Computed values

We ran r2SCAN+rVV10 on the etch step (*O)SiF3 + HCl(g) → *OH + SiClF3(g) (HCl breaking the last Si-O back bond; once the site has reacted with 2 HF) on α-cristobalite SiO2(101) with 4.9 NH2 per nm² (1.63 nm² cell) (remark: this method missed its lab check on barriers; a higher saddle may lie on the way; the surface is metastable, as it has a lower form) and found that its saddle-point energy relative to the separated-reactant asymptote is 0.84 eV and its reverse activation energy relative to the adsorbed products is 0.61 eV.